With PET-OMat-S (machine-learned potential), we obtain for Cd3SbI3 (Pm-3m) a volume of 34.0 Å³/atom.
With rVV10, we obtain for SnBrI (Pnma) a harmonic average of the effective mass of holes over crystal directions of 0.551 m0, a Voigt–Reuss–Hill shear modulus of 8.46 GPa, a VRH Young's modulus of 21.82 GPa and a ν (Hill average) of 0.290.
With DFT-HSE06, we obtain for yttrium osmium platinum silicide (Y2OsPt3Si4) (P-4m2) a volume of 16.8 Å³/atom.
With PET-OMat-S+D3(BJ) (machine-learned potential), we obtain for MgCd5S5Se (Cm) (remark: without LO-TO splitting) a highest phonon wavenumber at q = 0 (without LO–TO splitting) of 348 cm^-1.
With HSE06+D3(BJ), we obtain for beta-oxygen (O) a volume of 21.5 Å³/atom.
Calculations on CH8N4O4Se (P-1) (on the lattice of CH8N4O4S) with vdW-DF2 yield a conduction-band effective mass of 1.01 m0.
Calculations on intermetallic Fe2Ir4Pt3 (C2/m) (on the lattice of Fe2Ir4Ni3) with DFT-PBEsol yield an average distance from each atom to its closest neighbor of 2.543 Å and an average of the 12 shortest interatomic distances from the Pt site of 2.590 Å.
Calculations on GaIn7As4P4 (Pm) with sX-LDA yield a calculated band gap of 0.42 eV.
With DFT-r2SCAN, we obtain for intermetallic CeNiMg3Al (Cmcm) a density of states within about 0.4 eV of the Fermi energy of 1.065 states/eV per atom, a spin polarization P close to the Fermi level of 37.12 % and a maximum site-projected spin moment of 0.992 μB.
With DFT-r2SCAN, we obtain for iridium gold sulfide (IrAuS4) (P2/m) a ΔEf of -0.35 eV per atom.
With PET-MAD-S 1.6 (machine-learned potential), we obtain for potassium rubidium silver bromide (KRb5Ag2Br4) (C2/m) a Voigt–Reuss–Hill shear modulus of 5.76 GPa, a VRH Young's modulus of 14.57 GPa, a ν (Hill average) of 0.264, a longitudinal wave velocity of the polycrystalline aggregate of 2.342 km s⁻¹, an isotropic aggregate VS of 1.326 km s⁻¹ and an elastic-constant Debye temperature TD of 126.0 K.
With MACE-MPA-0 (machine-learned potential), we obtain for MgGeSbAs (Ama2) (C2 order with 58% unlike pairs) a volume of 29.0 Å³/atom.
In the lab, unstrained Sr (phase not stated) shows a band gap of 0 eV (metallic, no gap). Calculations on bcc strontium (+0.75% biaxial strain in the (111) plane) with DFT-PBEsol yield a calculated band gap of 0.00 eV.
With rVV10, we obtain for C12H12N2Te2 (P-1) (-1.5% uniaxial strain along [001]) a conduction-band effective mass of 1.04 m0.
Calculations on SnGe4Se5 (Immm) (-1% uniaxial strain along [001]) with DFT-r2SCAN yield a largest Se–ligand distance in the first coordination shell of 2.949 Å.
Calculations on vanadium chromium nitride (V3CrN4) (R-3m) with DFT-PBEsol (remark: doubtful) yield a net spin moment of 0.25 μB/atom.
With mBEEF, we obtain for titanium chromium carbide (Ti3Cr3C4) (P3m1) a net spin moment of 0.60 μB/atom.
Calculations on strontium magnesium chromium oxide (SrMgCr2O8) (I-4m2) with SCAN+rVV10 yield a volume of 13.3 Å³/atom.
Calculations on a 2D form of BiSbTe3 (+2% uniaxial strain along a shortest lattice vector) with HSEsol yield a calculated smallest direct gap of 1.281 eV.
Calculations on rubidium rhenium fluoride (Rb2ReF6) (P-3m1) with DFT-PBEsol yield an elastic stiffness c44 of 11.95 GPa, a maximum site-projected spin moment of 2.325 μB, a ν (Hill average) of 0.289, a longitudinal wave velocity of the polycrystalline aggregate of 2.877 km s⁻¹, an isotropic aggregate VS of 1.567 km s⁻¹ and an elastic-constant Debye temperature TD of 204.6 K.
With DFT-r2SCAN, we obtain for magnesium mercury zinc sulfide (Mg2HgZnS4) (P3m1) a volume of 22.6 Å³/atom.
With PBEsol+DMFT, we obtain for intermetallic MoPt4 (I4/mmm) a largest paramagnetic-state d-shell local moment at long times of 0.135 μB, a largest unscreened (instantaneous) d-shell local moment of 1.774 μB and a QP mass enhancement of 1.037.
With optB88-vdW, we obtain for HgSbAs (C2/m) a density of states within about 0.2 eV of the Fermi energy of 0.324 states/eV per atom.
With vdW-DF-C09, we obtain for intermetallic Ir3CuAl4 (I4/mmm) (I4/mmm order with 50% unlike pairs) a density of states within about 0.4 eV of the Fermi energy of 0.257 states/eV per atom.